Calculated properties

## a-SiO2 with a surface OH coverage of 4.1 per nm², reaction Mo(cht)(CO)3 → Mo(cht)(CO)2* + CO (Mo(cht)(CO)3 = tricarbonyl(cycloheptatriene)molybdenum) at a full inhibitor layer of trimethoxy(propyl)silane (bound by Si(nPr)(OMe)3 + H* → SiC5H13O2* + CH4O; 2.8 per nm²), less one molecule per cell,, in-plane cell area 1.45 nm², pressure of the gas 10 Pa
transition-state theory on ωB97M-V//r²SCAN+rVV10 results
remark: not checked against measurements; one patch of a glass that a learned potential made; the slab has a lower form; with estimated vibrations
Arrhenius activation energy of desorption of the gaseous product (250 °C): 0.24 eV
log10 of the rate constant of desorption of the gaseous product in s⁻¹ (250 °C): 11.3

## a-HfO2 with a surface OH coverage of 6.7 per nm², reaction OH* + benzotriazole → C6H4N3* + H2O, in-plane cell area 1.19 nm², pressure of the gas 10 Pa
transition-state theory on rev-vdW-DF2//r²SCAN+rVV10 results
remark: not checked against measurements; one patch of a glass that a learned potential made; other bonds change too
Arrhenius activation energy of desorption of the gaseous product (250 °C): 1.71 eV
log10 of the rate constant of desorption of the gaseous product in s⁻¹ (250 °C): 0.3